Computed values

Zr3AgAl3Si2 in No. 189 was studied in HSE, where its calculated band gap E_g equals 0.00 eV.

Within MACE-MPA-0 (machine-learned potential), Mg2Pb2SnS5 in R3m is found to have a second-order elastic constant C44 of 38.08 GPa, a Poisson's ratio (Voigt–Reuss–Hill average) of 0.292, a longitudinal sound velocity v_l (polycrystalline) of 4.167 km s⁻¹, a transverse acoustic velocity v_T in polycrystalline form of 2.258 km s⁻¹ and a Θ_D (elastic) of 264.1 K.

ZrIr2Zn in No. 123 was studied in r²SCAN, where its unit-cell edge length a equals 4.172 Å, its cell parameter along the c axis equals 3.564 Å, its density equals 14.49 g/cm^3 and its nearest-neighbor distance averaged over all atoms equals 2.743 Å.

Ga6N2P3As in No. 156 (biaxially strained by +2% in the (0001) plane) was studied in r2SCAN-L, where its volume per atom equals 18.2 A^3/atom.

BaCa2Sb2 in No. 164 was studied in HSE, where its calculated band gap E_g equals 1.74 eV.

Within GGA-PBEsol, LaAu2AgZn2 in No. 164 is found to have a volume per atom of 19.5 A^3/atom.

Sr2Hg2PAs in No. 187 was studied in vdW-DF-C09, where its minimum optical phonon frequency ω_min at the Γ point (imaginary modes negative) equals 38.27 cm-1.

WAl2 in No. 63 (at a pressure of 6 GPa) was studied in r²SCAN, where its minimum optical phonon frequency ω_min at the Γ point (imaginary modes negative) equals 134.6 cm-1.